Computed values

At the PET-OMAD-S (machine-learned potential) level, AlGa2InN2P2 (space group Pm) shows a formation energy referenced to the R3m phases of Ga3AlN2P2 and In3AlN2P2 of -32.44 meV/atom.